## Cu2HgSnTe2S2 (C2, monoclinic)
r2SCAN + spin-orbit coupling results
remark: The undoped crystal's own electrons and holes change the coefficient by 10 μV/K or more up to 10¹⁹ per cm³ at 300 K, up to 10²⁰ at 600 K and up to 10²⁰ at 900 K, and the second set's often at heavier doping and lower temperature too. Those values, of which some even have their sign reversed, hang on the gap, and on giving electrons and holes the same relaxation time. r2SCAN usually makes a gap too narrow. HSE06 gives these bands a gap of 0.51 eV
ratio of electrical conductivity to relaxation time along the highest-conductivity axis at room temperature without doping: 0.44 ×10¹⁸ per Ω m s
ratio of electrical conductivity to relaxation time along the highest-conductivity axis at 600 K without doping: 1.7 ×10¹⁸ per Ω m s
ratio of electrical conductivity to relaxation time along the highest-conductivity axis at 900 K without doping: 4.2 ×10¹⁸ per Ω m s
second-largest principal value of intrinsic σ/τ at room temperature: 0.42 ×10¹⁸ per Ω m s
second-largest principal value of intrinsic σ/τ at 600 K: 1.6 ×10¹⁸ per Ω m s
second-largest principal value of intrinsic σ/τ at 900 K: 4.1 ×10¹⁸ per Ω m s

## rock-salt GeSe (Fm-3m, cubic)
HSE06 + spin-orbit coupling results
undoped electrical conductivity over relaxation time at room temperature: 0.11 ×10¹⁸ per Ω m s
undoped electrical conductivity over relaxation time at 600 K: 1.2 ×10¹⁸ per Ω m s
undoped electrical conductivity over relaxation time at 900 K: 3.5 ×10¹⁸ per Ω m s